An O atom (in C5H5FeO3; bonded to 2 O) of the adsorbed product of the step O-Fe(C5H5)* + O3 → O-Fe(C5H5O3)* (earlier: FeCp2 binds at O-H and loses Cp as CpH) on (101) face of alpha-cristobalite SiO2 carrying 4.9 hydroxyls per square nanometre as single silanols (coverage 0.61 per nm²) was studied in r2SCAN ΔSCF on r2SCAN+rVV10 geometries (remark: not checked against measurements; the product may have lower forms), where its initial-state part of the O 1s shift (relative to O bonded to 2 O in gaseous O3) equals -4.86 eV.